DFT results

Compound & Space group & System & Method & Remark & Result & experiment \\
\hline
CaY6Se8 & Fm-3m, #225 & - & r2SCAN & - & electronic DOS in a window of about ±0.4 eV centered on the Fermi energy 0.262 states/eV per atom & - \\
NbPt (100) surface & Pmma, #51 & slab thickness = 4.6 Å & r2SCAN & - & electronic DOS in a window of about ±0.2 eV centered on the Fermi energy 1.321 states/eV per atom & - \\
Sn3Si2 & Imma & - & SOGGA & - & computed bandgap 0.00 eV & - \\
MgRhCuSn (110) surface & F-43m, #216 & slab thickness = 4.4 Å & vdW-DF-cx & doubtful: it includes the strain energy of another functional's geometry & surface energy γ 1.26 J/m2 & - \\
dimanganese boride (Mn2B) & Fddd, #70 & (010) surface plane, slab thickness = 5.3 Å & r2SCAN & doubtful & average distance from each atom to its closest neighbor 2.070 Å; separation of the film's two opposite outermost atomic planes 5.172 Å; shortest interatomic distance 1.989 Å & - \\
Rb3OI (11-20) surface & P6_3/mmc, #194 & slab thickness = 7.7 Å & r2SCAN & - & surface energy γ 0.13 J/m2 & - \\
Zr3NbN3 & Cmcm & (001) surface, 11.5 Å film & r2SCAN+SOC & - & WF 2.98 eV & - \\
Cu5Si2S7 & P1, #1 & substitutional Cd impurity at the Cu site (Cd_Cu) (site 3 of 3), substituted fraction x = 1/10 & vdW-DF2 & doubtful: it includes the strain energy of another functional's geometry & substitution energy E_sub -0.64 eV & - \\
NbRhAu (110) surface & I4mm, #107 & slab thickness = 7.1 Å & HSE06 & doubtful: it includes the strain energy of another functional's geometry & surface energy γ 1.67 J/m2 & - \\
Y2InAlN4 & Pm, #6 & neutral vacancy on the Al sublattice (V_Al), 32-atom host supercell & r2SCAN & - & total spin magnetic moment of the cell 3 μ_B; max. atomic spin moment m_s 0.621 μ_B & - \\
Mg2ZrO4 & Fd-3m, #227 & neutral vacancy on the Mg sublattice (V_Mg), 28-atom host supercell & MS-PBEl & - & total spin magnetic moment of the cell 2 μ_B; max. atomic spin moment m_s 0.376 μ_B & - \\
Ni6ZnAl8 & R-3, #148 & - & HSE06 & doubtful & electronic DOS in a window of about ±0.4 eV centered on the Fermi energy 0.264 states/eV per atom & - \\
SrPd2GaSn & P4/nmm, #129 & - & r2SCAN & - & computed bandgap 0.00 eV & - \\
nickel aluminate spinel & - & - & r2SCAN+rVV10 & - & formation energy -2.62 eV per atom & formation enthalpy = -459.25 kcal/mol, or -2.845 eV/atom (298 K) \\
Ag2CdSiSeTe3 (010) surface & Cm, #8 & slab thickness = 8.8 Å & TASK & - & E_vac − E_CBM 3.74 eV & - \\
CaSb7Te6 & R3m & far pair & r2SCAN & - & lattice constant a 8.677 Å; unit-cell edge length c 42.94 Å; minimum Ca–Ca separation 6.710 Å & - \\